First-principles data

Task: estimate the revPBE+SOC result for β-CoGa.
Answer: mean density of states in a window of roughly ±0.2 eV centred on EF 0.606 states/eV per atom and average vF 2.530 10⁵ m/s

Q: What does mBJ give for TiO2 [P3121] (-0.5% uniaxial strain along [11-20])?
A: The electron effective mass m* is 1.38 m₀.
Experiment gives unstrained TiO2 (anatase, I41/amd) an electron mass of 1 m_e (smallest effective mass, slightly oxygen-deficient).

Q: What does GW (G₀W₀@PBE) give for orthorhombic titanium orthosilicate (TiSiO4) [Cmmm] (-0.75% axial strain in the [100] direction)?
A: The calculated minimum direct band gap is 2.712 eV.

Q: What does GFN1-xTB (tight binding) give for trigonal WSSe [P-3m1] (+1.5% uniaxial deformation along [11-20], cell otherwise fixed)?
A: The lowest optical phonon frequency at Γ (imaginary shown as negative) is 22.31 cm-1.

Task: estimate the DFT-PBEsol result for monoclinic InGaAl2N4 [Pm] (+2.25% (010) biaxial strain).
Answer: hole effective mass mh* harmonically averaged over directions 0.473 m₀, E_strained − E_unstrained 13.16 meV per atom and mean in-plane normal stress in the tension-positive convention 7.907 GPa

Q: What does vdW-DF-cx give for W3MoTe8 [Pm]?
A: The calculated Eg is 0.0 eV.

Task: estimate the WC result for SiGe5N8 [Pm] (+1.5% uniaxial strain along [001], other dimensions held).
Answer: calculated minimum direct band gap 2.280 eV

Q: What does PET-OMAD-S (machine-learned potential) give for tetragonal InScN2 [P-4m2]?
A: The G_Hill is 43.11 GPa, the VRH-averaged elastic modulus E is 117.0 GPa, the elastic stiffness coefficient c11 is 217.9 GPa, the elastic stiffness coefficient c12 is 75.82 GPa, the elastic stiffness coefficient c13 is 115.9 GPa and the elastic stiffness coefficient c33 is 174.2 GPa.

Q: What does r²SCAN+D3(BJ)-ATM give for trigonal InAl2P2N [P3m1]?
A: The E_f is -0.4 eV per atom.

Task: estimate the DFT-PBE result for monoclinic HgZrTa2O8 [Cm].
Answer: mean distance d_avg of the 7 nearest atoms from the Hg site 2.528 angstrom

Task: estimate the PET-OMat-S (machine-learned potential) result for rhombohedral GaAlN2 [R3m].
Answer: atomic volume 11 A^3/atom

Q: What does SevenNet-0 (machine-learned potential) give for orthorhombic In2GaSbAs2 [Imm2] (remark: without LO-TO splitting)?
A: The maximum zone-center phonon frequency (no LO-TO splitting) is 197 cm-1.

Q: What does DFT (LDA) give for ScGaN2 [C2/m] (+3% biaxial strain in the (001) plane)?
A: The E_strained − E_unstrained is 21.03 meV per atom and the mean in-plane normal stress in the tension-positive convention is 10.31 GPa.

Q: What does DFT-PBEsol give for rhombohedral MgScAlO4 [R3m] (+1.6% axial strain in the [11-20] direction)?
A: The calculated Eg is 4.2 eV.

Task: estimate the DFT-PBE result for Li8HfO6 [R-3].
Answer: calculated density 4.065 g/cm^3, mean distance to the closest neighbouring atom 1.942 angstrom, lattice parameter a 5.492 angstrom, lattice parameter c 15.48 angstrom and mean distance d_avg of the 6 nearest atoms from the Hf site 2.112 angstrom

Q: What does DFT-PBE give for monoclinic IrPt3Si4 [Pm] (+2.4% (010) biaxial strain)?
A: The mean density of states in a window of roughly ±0.2 eV centred on EF is 0.254 states/eV per atom, the E_strained − E_unstrained is 13.35 meV per atom and the mean in-plane normal stress in the tension-positive convention is 5.451 GPa.